Simulation summary

* Ca-Ag-Zn compound Ca3AgZn8 in R3m: r²SCAN real part of the dielectric function at 633 nm -14, imaginary permittivity ε″ at 633 nm 17
* LaPdF6 (lanthanum palladium fluoride) in P-1: r²SCAN bulk elastic modulus 49 GPa
* La3Au4Zn7 in C2/m: r²SCAN L* value 84, a* -2, colour coordinate b* 5, metric chroma C*_ab 6
* La-Zn-In compound La2Zn3In in Fmmm: r²SCAN bulk modulus under hydrostatic loading 55.2 GPa
* Sr7Re4O19 in C2/m: r²SCAN d_NN(Re–O) 1.81 Å, d_NN(Sr–O) 2.50 Å
* KSbCl6 in C2/c: r²SCAN+rVV10 energy above the hull (EAH) 0.0 meV per atom, E_coh per atom 2.78 eV atom⁻¹, crystal density 2.71 g/cm³, formation energy per atom including spin-orbit coupling -1.330 eV atom⁻¹
* LaMnRuGe2 (lanthanum manganese ruthenium germanide) in I-4m2: r²SCAN μ_0M 0.35 T, spin polarization at the Fermi level 36 %
* Nb-W compound Nb11W5 in Pm-3m: r²SCAN plasma energy 7.60 eV, rms Fermi velocity ⟨v_F²⟩^(1/2) 6.15 ×10⁵ m/s, ρλ 5.75 ×10⁻¹⁶ Ω m²
* CsAlP2TeS6 in C2: r²SCAN+rVV10 shifted to the HSE06 gap refractive index (589 nm, 3° from c) 2.15, index of refraction at 589 nm approximately perpendicular to the bc-plane 2.54, refractive index along the b axis at 589 nm 2.54
* NbCoB2 in Pnma: r²SCAN mean Bader basin volume V_Bader of Nb 11.6 Å^3, mean Bader basin volume V_Bader of Co 10.2 Å^3, mean Bader basin volume V_Bader of B 8.3 Å^3
* Li3SrOsN3 in R-3: r²SCAN average Li Bader charge 0.86 e, average Sr Bader charge 1.46 e, average Os Bader charge 0.93 e, average N Bader charge -1.66 e
* Ca-Ni-In compound CaNiIn in Pnma: r²SCAN L* value 81, a* -3, colour coordinate b* 2, metric chroma C*_ab 4
* RaNaPO4 in P3m1: r²SCAN shifted to the HSE06 gap energy at which direct absorption first reaches 1 per micrometre 7.25 eV, calculated E_onset − E_g 1.15 eV, energy at which direct absorption first reaches 10 per micrometre 8.08 eV, α_direct at λ = 589 nm 0.00 per μm, maximum theoretical PV efficiency for a 0.5-micrometer-thick absorber (direct absorption only) 0.0 %
* In-Sn compound InSn3 in P-6m2: r²SCAN Sn 5p orbital occupancy per atom 2.3, occupied Sn 5p band center relative to the Fermi level -3.30 eV
* MnC6O2N6H8 in C2/m: r²SCAN+rVV10 N 2p orbital occupancy per atom 3.5, VBM-referenced center of mass of the occupied N 2p partial DOS -4.55 eV, H 1s orbital occupancy per atom 0.5, VBM-referenced center of mass of the occupied H 1s partial DOS -5.67 eV
* Mg2Na3SbO6 in C2/m: HSE06 calculated direct band gap 5.28 eV, calculated band gap with SOC 5.14 eV, calculated direct gap E_g,dir with spin-orbit coupling included 5.27 eV